Q: What does DD-r2SCANH give for NaH2BCO5 [P-1]?
A: The smallest vertical gap relative to the band gap E<sub>g</sub>, both from DD-r2SCANH is 0.28 eV.

Q: What does r2SCAN+U give for H<sub>2</sub>Mn<sub>5</sub>O<sub>10</sub> [Cm]?
A: The K<sub>0</sub> is 165 GPa.

Task: estimate the r2SCAN+rVV10 result for Cd<sub>3</sub>PtZn [P2<sub>1</sub>3].
Answer: top of the filled d band -2.06 eV

Task: estimate the r2SCAN with independent particles and HSE06's gap, where absorption reaches 1 per μm result for polar orthorhombic hafnium oxide [Pca2<sub>1</sub>] (gap: HSE06, wavelength: 589, thickness: 500) (remark: by direct transitions alone, 0.33 eV above the indirect gap).
Answer: optical absorption edge taken at α = 1 μm⁻¹ 6.42 eV

Q: What does r2SCAN give for LaAuSn [P63/mmc]?
A: The cell volume per atom is 26.9 Å³ per atom.

Task: estimate the PBEsol+DMFT at 600 K, paramagnetic result for rhombohedral lanthanum cobalt manganite (double counting: following, kelvin: 600).
Answer: calculated energy gap of the paramagnetic state from dynamical mean-field theory 2.7 eV, maximum persistent local moment μ<sub>loc</sub> (one Cartesian component, paramagnetic DMFT) 3.0 μB and largest instantaneous local magnetic moment along one axis from DMFT 3.16 μB

Task: estimate the r2SCAN result for F<sub>6</sub>NaRhTl<sub>2</sub> [Fm-3m].
Answer: K<sub>0</sub> 52 GPa

Q: What does HSE06 give for AsPSSn [Pmn2<sub>1</sub>]?
A: The calculated smallest direct gap is 1.03 eV.

Q: What does r2SCAN+rVV10 give for Ni<sub>3</sub>Tl [I4/mmm]?
A: The cell volume per atom is 14.9 Å³ per atom.

Task: estimate the r2SCAN result for Mn<sub>2</sub>P<sub>3</sub> [Pcca].
Answer: density ρ 5.15 g/cm³, decomposition energy (negative if stable) 162 meV atom⁻¹, cohesive energy 3.65 eV per atom and Fermi-level density of states 0.19 per eV per atom

Q: What does r2SCAN give for BNU<sub>2</sub> [P2<sub>1</sub>/m]?
A: The maximum on-site magnetic moment is 1.37 μB, the magnetization is 0.00 T, the abs((N_↑ − N_↓)/(N_↑ + N_↓)) at E<sub>F</sub> is 0.0 % and the magnetic energy difference ΔE = E<sub>other</sub> − E<sub>FM</sub> (lowest-energy other order) is -8 meV per magnetic atom.

Q: What does r2SCAN give for Ge<sub>4</sub>NaOs [I4/mcm] (nonmagnetic calculation)?
A: The K<sub>0</sub> is 54 GPa.